1. gaseous AuCl(CNMe), name: chloro(methyl isocyanide)gold: binary-encounter-Bethe (BEB) theory on G0W0 levels//ωB97X-D3(BJ) (remark: not checked against measurements) total electron-impact ionization cross section at 70 eV 16.9 Å², total electron-impact ionization cross section at 100 eV 16.5 Å², total electron-impact ionization cross section at 200 eV 13.2 Å², total electron-impact ionization cross section at 500 eV 7.84 Å², total electron-impact ionization cross section at 1000 eV 4.77 Å²
2. gaseous GeMe3(NC4H8), name: trimethyl(pyrrolidino)germane: binary-encounter-Bethe (BEB) theory on G0W0 levels//ωB97X-D3(BJ) (remark: not checked against measurements) total electron-impact ionization cross section at 70 eV 27.2 Å², total electron-impact ionization cross section at 100 eV 26.2 Å², total electron-impact ionization cross section at 200 eV 20.4 Å², total electron-impact ionization cross section at 500 eV 11.8 Å², total electron-impact ionization cross section at 1000 eV 7.08 Å²
3. gaseous SnH2Et2, name: diethyldihydridotin: binary-encounter-Bethe (BEB) theory on G0W0 levels//ωB97X-D3(BJ) (remark: not checked against measurements) total electron-impact ionization cross section at 70 eV 17.4 Å², total electron-impact ionization cross section at 100 eV 16.5 Å², total electron-impact ionization cross section at 200 eV 12.6 Å², total electron-impact ionization cross section at 500 eV 7.16 Å², total electron-impact ionization cross section at 1000 eV 4.28 Å²
4. gaseous ZnH(SiMe3), name: hydrido(trimethylsilyl)zinc: binary-encounter-Bethe (BEB) theory on G0W0 levels//ωB97X-D3(BJ) (remark: not checked against measurements) total electron-impact ionization cross section at 70 eV 17.1 Å², total electron-impact ionization cross section at 100 eV 16.4 Å², total electron-impact ionization cross section at 200 eV 13.1 Å², total electron-impact ionization cross section at 500 eV 7.87 Å², total electron-impact ionization cross section at 1000 eV 4.87 Å²
5. gaseous SeMe(NHtBu), name: (tert-butylamido)(methyl)selenium: binary-encounter-Bethe (BEB) theory on G0W0 levels//ωB97X-D3(BJ) (remark: not checked against measurements) total electron-impact ionization cross section at 70 eV 22.3 Å², total electron-impact ionization cross section at 100 eV 21.4 Å², total electron-impact ionization cross section at 200 eV 16.6 Å², total electron-impact ionization cross section at 500 eV 9.55 Å², total electron-impact ionization cross section at 1000 eV 5.74 Å²
6. gaseous MoO2(NH2)2, name: diamidodioxomolybdenum: binary-encounter-Bethe (BEB) theory on G0W0 levels//ωB97X-D3(BJ) (remark: not checked against measurements) total electron-impact ionization cross section at 70 eV 13.2 Å², total electron-impact ionization cross section at 100 eV 13.2 Å², total electron-impact ionization cross section at 200 eV 11.1 Å², total electron-impact ionization cross section at 500 eV 6.76 Å², total electron-impact ionization cross section at 1000 eV 4.17 Å²
7. gaseous Bi(vinyl)3, name: trivinylbismuth: binary-encounter-Bethe (BEB) theory on G0W0 levels//ωB97X-D3(BJ) (remark: not checked against measurements) total electron-impact ionization cross section at 70 eV 21.4 Å², total electron-impact ionization cross section at 100 eV 20.3 Å², total electron-impact ionization cross section at 200 eV 15.5 Å², total electron-impact ionization cross section at 500 eV 8.82 Å², total electron-impact ionization cross section at 1000 eV 5.28 Å²
8. gaseous Fe(CO)3(PF3), name: tricarbonyl(trifluorophosphine)iron: binary-encounter-Bethe (BEB) theory on Hartree-Fock orbitals with an ωB97M-V threshold (remark: not checked against measurements; its ionization threshold is unsure; a ground state's spin is unsure) total electron-impact ionization cross section at 70 eV 14.3 Å², total electron-impact ionization cross section at 100 eV 15.2 Å², total electron-impact ionization cross section at 200 eV 13.8 Å², total electron-impact ionization cross section at 500 eV 9.11 Å², total electron-impact ionization cross section at 1000 eV 5.80 Å²
9. gaseous AlCl2(hmds), name: (bis(trimethylsilyl)amido)dichloroaluminium: binary-encounter-Bethe (BEB) theory on Hartree-Fock orbitals with an ωB97M-V threshold (remark: not checked against measurements) total electron-impact ionization cross section at 70 eV 32.7 Å², total electron-impact ionization cross section at 100 eV 31.6 Å², total electron-impact ionization cross section at 200 eV 24.7 Å², total electron-impact ionization cross section at 500 eV 14.3 Å², total electron-impact ionization cross section at 1000 eV 8.58 Å²
10. gaseous Zn(OiPr)2, name: diisopropoxozinc: binary-encounter-Bethe (BEB) theory on G0W0 levels//ωB97X-D3(BJ) (remark: not checked against measurements) total electron-impact ionization cross section at 70 eV 23.1 Å², total electron-impact ionization cross section at 100 eV 23.1 Å², total electron-impact ionization cross section at 200 eV 19.2 Å², total electron-impact ionization cross section at 500 eV 11.9 Å², total electron-impact ionization cross section at 1000 eV 7.42 Å²
11. gaseous SeMe(OSiMe3), name: methyl(trimethylsiloxo)selenium: binary-encounter-Bethe (BEB) theory on Hartree-Fock orbitals with an ωB97M-V threshold (remark: not checked against measurements) total electron-impact ionization cross section at 70 eV 19.8 Å², total electron-impact ionization cross section at 100 eV 19.2 Å², total electron-impact ionization cross section at 200 eV 15.0 Å², total electron-impact ionization cross section at 500 eV 8.73 Å², total electron-impact ionization cross section at 1000 eV 5.26 Å²
12. gaseous B(SH)2, name: bis(sulfanyl)boron: binary-encounter-Bethe (BEB) theory on G0W0 levels//ωB97X-D3(BJ) (remark: not checked against measurements) total electron-impact ionization cross section at 70 eV 10.4 Å², total electron-impact ionization cross section at 100 eV 9.72 Å², total electron-impact ionization cross section at 200 eV 7.23 Å², total electron-impact ionization cross section at 500 eV 4.03 Å², total electron-impact ionization cross section at 1000 eV 2.39 Å²